Calculated properties

Calculations on Ru2Ge3 [P-4c2] (at 3 GPa) with PET-MAD-S 1.6 (machine-learned potential) (remark: without LO-TO splitting) yield a top optical phonon of 324 cm⁻¹.
With r²SCAN, we obtain for ScInN₂ [P4/nmm] (remark: without LO-TO splitting) a top optical phonon of 604 cm⁻¹.
With PBEsol, we obtain for Sb4O4TeS [Cmmm] (remark: without LO-TO splitting) a top optical phonon of 429 cm⁻¹.
Calculations on InGa₂Al₃As₆ [P3m1] with r²SCAN (remark: without LO-TO splitting) yield a top optical phonon of 382 cm⁻¹.
Calculations on MnCo₄InGa₂ [Pmmm] with PBEsol (remark: without LO-TO splitting) yield a top optical phonon of 312 cm⁻¹.
With r²SCAN, we obtain for TiIrGe [P-6m2] (+0.75% uniaxial strain along [0001]) (remark: without LO-TO splitting) a top optical phonon of 261 cm⁻¹.
Calculations on ScCuPb [F4̄3m] with LDA (remark: without LO-TO splitting) yield a top optical phonon of 221 cm⁻¹.
Calculations on LaCo2SnSi [I4mm] (on the lattice of LaCo2SiGe) with PBEsol (remark: without LO-TO splitting) yield a top optical phonon of 436 cm⁻¹.
Calculations on In₂TeSe [P6̄m2] with HSE06+D3 (remark: without LO-TO splitting) yield a top optical phonon of 216 cm⁻¹.
With r²SCAN, we obtain for In4S2Te3Se [P1] (+2% biaxial strain in the (010) plane) (remark: without LO-TO splitting) a top optical phonon of 336 cm⁻¹.
With PBEsol, we obtain for α-Ti [P6₃/mmc] (+2.4% biaxial (101̄0) strain at constant perpendicular cell length) (remark: without LO-TO splitting) a top optical phonon of 149 cm⁻¹.
With PBEsol, we obtain for Si₄GeSn₃ [P2] (+1.2% strain applied along the [001] axis) (remark: without LO-TO splitting) a top optical phonon of 413 cm⁻¹.